First-principles data

Crystal, System, Theory, Remark, Result
glassy In₂O₃, "O atom (bonded to 4 In at 2.06 to 2.34 Å), quenched sample no. 3, free of defects", DFT (r2SCAN), such values missed their lab check; a learned potential made the glass, ¹⁷O quadrupolar coupling constant C_Q 2.75 MHz; quadrupolar asymmetry 0.56
product complex of the gas-phase ligand exchange Ru(Me-amd)2(CO)2 + BH3 → RuH(Me-amd)(CO)2 + BH2N(C(CH3)(NCH3))(CH3), "singlet; Me-amd: N,N'-dimethylacetamidinate", PW6B95-D3(BJ)//ωB97X-D3(BJ), not checked against measurements, "enthalpy minus the summed enthalpies of the isolated reactants, all at 298 K -299.0 kJ mol⁻¹"
interstitial molecular O₂ in low-density amorphous InGaZnO₄ (ρ = 5.53 g/cm³), "void-adjacent site where it sits as triplet O₂ in charge state 0, neither O bonded to a metal, EF at the CBM, relative to O₂ gas", hybrid DFT (HSE06), "a learned potential made the glass; not checked against measurements, and a related check on crystals missed; without dispersion; one site in one model", energy required to form the defect in charge state 0 0.04 eV
"bare Ge(100), with buckled dimers (p(2×2))", "C atom (bonded to 2 C and O) of intact adsorbed acetylacetone (enol), coverage 0.78 per nm²", r2SCAN on r2SCAN+rVV10 geometries, "less sure, as electrons probably drifted into a level that the hole pulls down", "C Bader charge (core-hole state, incl. hole charge) -0.62 e; Bader electrons gained by the adsorbate upon core-hole creation (overestimates the charge transfer) 0.38"